HfTiSi4 in Amm2, (010) surface, 5.4 Å film; PBE; average distance from each atom to its closest neighbor: 2.517 Å; slab thickness between the outermost nuclei: 3.867 Å; shortest interatomic contact: 2.365 Å
NbMoCN in P63mc, (11-20) surface, 7.3 Å film; PBE; average distance from each atom to its closest neighbor: 2.107 Å; slab thickness between the outermost nuclei: 5.691 Å; shortest interatomic contact: 1.995 Å
CdCl2-type nickel(II) iodide, ultrathin sheet, 2-layer; PBE+D3(BJ) (remark: not the ground state); average distance from each atom to its closest neighbor: 2.713 Å; thickness d from the bottommost to the topmost atom: 9.523 Å; avg. interlayer spacing: 6.494 Å
ZrTiO4 (zirconium titanate) in Pmn21, (100) face, 7.8 Å thick film; PBEsol; average distance from each atom to its closest neighbor: 1.849 Å; slab thickness between the outermost nuclei: 6.211 Å; shortest interatomic contact: 1.790 Å
(001) GaScO3 surface in Pnma, 5.0 Å thick film; r²SCAN; average distance from each atom to its closest neighbor: 1.934 Å; slab thickness between the outermost nuclei: 4.004 Å; shortest interatomic contact: 1.873 Å
(11-20) Ca3SSe2 surface in P-6m2, 4.1 Å thick film; PBE; average distance from each atom to its closest neighbor: 2.746 Å; slab thickness between the outermost nuclei: 2.224 Å; shortest interatomic contact: 2.697 Å
EuB6 in Pm-3m, (110) surface, 11.7 Å film; PBEsol; average distance from each atom to its closest neighbor: 1.846 Å; slab thickness between the outermost nuclei: 10.49 Å; shortest interatomic contact: 1.633 Å
Pt2Si (diplatinum silicide) in P-62m, (10-10) face, 11.2 Å thick film; r²SCAN; average distance from each atom to its closest neighbor: 2.405 Å; slab thickness between the outermost nuclei: 9.560 Å; shortest interatomic contact: 2.303 Å